Simulation summary

LiPb3SiSe4Br3 (space group No. 156), (10-10) surface plane; r²SCAN; γ_surf 0.14 J/m²
Mg4InAsTe4 (space group No. 36); HSE; net spin moment 0.00 μB/atom
Mg2Cu3Ge (space group No. 194); r²SCAN; K_0 104 GPa
MnFe2Si3 (space group No. 65); r²SCAN (remark: the magnetic order is undecided); largest atom-resolved magnetic moment 0.60 Bohr magnetons; magnetisation μ_0M 0.09 T; Fermi-level spin polarization magnitude 58 %; energy of the lowest non-ferromagnetic order relative to the ferromagnetic state 2 meV per magnetic atom
BaSr2As2S6 (space group No. 9); r²SCAN; energy separation to the next conduction band at the CBM 0.30 eV; minimum energy spacing between the highest and second-highest valence bands near the band edge 0.00 eV; minimum eigenvalue of the hole effective-mass tensor 1.61 m0; hole effective mass in the heaviest direction 3.97 m0; absolute VBM offset between spin channels 0.00 eV; separation ΔE between the top valence band and the next lower band at the hole band edge 0.17 eV
Ti3O4 (space group No. 221); r²SCAN+rVV10; V/N 9.9 Å³ per atom
Gd8Lu4Al17Si3O45N3 (space group P1); r²SCAN; formation energy from the elements -3.37 eV per atom
Na3Ge3TaSi2O14 (space group No. 150), gap: HSE06; the Bethe-Salpeter equation (on r²SCAN's bands); lowest singlet exciton binding energy from the Bethe–Salpeter equation 0.897 eV; energy difference ΔE between the first non-dark singlet state and the lowest singlet state 0.000 meV; ΔE_ST 135.4 meV
SrMgB2O5 (space group No. 14); r²SCAN; theoretical density 3.66 g/cm^3; E_compound − E_competing phases 3 meV per atom; cohesive energy per atom 6.27 eV per atom
KTiO(OH)3 (space group No. 167), (01-18) surface plane; r²SCAN; γ_surf 0.29 J/m²
YTa(BF4)2F6 (space group P422); r²SCAN; theoretical density 3.02 g/cm^3; E_compound − E_competing phases 56 meV per atom; cohesive energy per atom 5.50 eV per atom
Tl2SiF6 (space group No. 166); r²SCAN; theoretical density 6.36 g/cm^3; cohesive energy per atom 4.44 eV per atom; vs expt.: Tl2SiF6 (Fm-3m): density = 5.72 g/cm³
Ba3Sr9Bi4I4Br8 (space group No. 123); HSE; formation energy from the elements -1.81 eV per atom
HfNi7 (space group No. 225); r²SCAN; theoretical density 10.52 g/cm^3; E_compound − E_competing phases 127 meV per atom; cohesive energy per atom 4.99 eV per atom; density of states at the Fermi level 0.93 per eV per atom
La3Th2Ge3 (space group No. 193), (10-11) surface plane; r²SCAN; WF 2.90 eV
Hf3Nb2Sb3 (space group No. 108); r²SCAN; formation energy from the elements -0.40 eV per atom
Sr11Ge4N6 (space group P4/nbm); r²SCAN; computed bandgap energy 0.33 eV
ZnGa8Al3As12 (space group No. 111); r²SCAN; net spin moment 0.00 μB/atom
Ca2PbSnSi2O10 (space group No. 2); HSE; computed smallest direct band-gap energy E_g,dir 4.14 eV
NdNiBN (space group P4/nmm); r²SCAN+rVV10; K_0 179 GPa
MoC (space group No. 109), (103) surface plane; LDA; γ_surf 3.85 J/m²
IrGe2 (space group No. 142); r²SCAN; theoretical density 11.37 g/cm^3; E_compound − E_competing phases 43 meV per atom; cohesive energy per atom 5.18 eV per atom; density of states at the Fermi level 0.30 per eV per atom
Th3Si4 (space group No. 71), (100) surface plane; r²SCAN; γ_surf 1.09 J/m²
Sr2CuGa2P3 (space group P-6m2); r²SCAN; net spin moment 0.00 μB/atom